Computed values

Ti2CuH2(100) [No. 139], t_film = 6.2 Å | DFT-PBEsol | density of states N(E) averaged over approximately E_F ± 0.2 eV: 0.650 states/eV per atom
Sc2TeS [No. 160], neutral S vacancy, pure-element reservoirs, 28-atom supercell | DFT (LDA) (remark: doubtful: it includes the strain energy of another functional's geometry) | defect formation energy: 5.64 eV
Al4N3P [P3m1], Te substituting for P, 1 in 4 | PET-OMAD-S (machine-learned potential) | substitution energy E_sub: 2.26 eV
Ba5Ag3 [Fmmm], In substituting for Ag (10-fold site), 1 in 12 | DFT-PBEsol | density of states N(E) averaged over approximately E_F ± 0.4 eV: 1.018 states/eV per atom
Mg2CuF8 [No. 12] | DFT-r2SCAN | magnetic moment: 0.09 μB per atom
RhPoBr [No. 12], freestanding sheet, number of layers: 3 | HSE12 | ionization potential (IP): 5.66 eV
BaIr4In6(001) [No. 121], t_film = 9.9 Å | DFT-PBEsol | surface energy: 1.30 J/m2
α-PbO2 [Pbcn], C substituting for Pb, 1 in 8 | DFT-r2SCAN | substitution energy E_sub: 3.22 eV
BeGeN2, (110)-oriented slab, ~7 Å thick, indexed on the ordered crystal's axes | rVV10 | ionization potential (IP): 6.04 eV
Cs2MgBr4(100) [No. 139], t_film = 5.4 Å | r2SCAN+SOC (remark: doubtful: it includes the strain energy of another functional's geometry) | surface energy: 0.15 J/m2
CaPb [P4/mmm] | DFT (LDA) (remark: doubtful) | ⟨v_F⟩: 9.052 10⁵ m/s
YPdZn4 [No. 216], Ta dopant on an Y site, substitution level 1/4 | vdW-DF-cx (remark: doubtful: it includes the strain energy of another functional's geometry) | substitution energy E_sub: 2.15 eV
K2MgZrSe2S2 [No. 10] | DFT-r2SCAN | formation energy per atom: -1.63 eV/atom
In2TeSe, neutral In vacancy (next to 1 In and 3 Te) in a sheet, 36 atoms/cell | TM (remark: doubtful) | work function φ: 5.68 eV
AsO2 [No. 62], freestanding sheet, 1 monolayer | PBEsol+D3(BJ) | ionization potential (IP): 8.62 eV
AgIn5S4Se4 [No. 111], P dopant on a Se site, substitution level 1/8 | DFT-PBEsol | substitution energy E_sub: 1.48 eV
Pt5Cu2Ga(100) [No. 55], t_film = 8.1 Å | HISS | work function φ: 5.05 eV
ScInN2 [No. 51] | HISS | calculated energy band gap: 2.48 eV
MgYAu4Zn2 [No. 166] | MACE-MPA-0 (machine-learned potential) | cell volume per atom: 18.7 Å3/atom
Ag2Zn3Al2 [No. 12], neutral Zn-on-Ag antisite, pure-element reservoirs, 28-atom supercell | DFT-r2SCAN | defect formation energy: 0.08 eV
Mn2CoGa [F-43m] | r2SCAN+rVV10 | highest spin moment of any atom: 3.665 μ_B
Na2ReI6 [No. 162] | DFT-r2SCAN (remark: not the ground state) | calculated energy band gap: 1.29 eV
HfSnS2Se2 [C2/m], Cl substituting for S (next to 3 Sn), 1 in 8 | DFT (LDA) (remark: doubtful: it includes the strain energy of another functional's geometry) | substitution energy E_sub: -0.60 eV
Sc3AuIn2(101) [No. 123], t_film = 12.7 Å | DFT-HSE06 | calculated energy band gap: 0.00 eV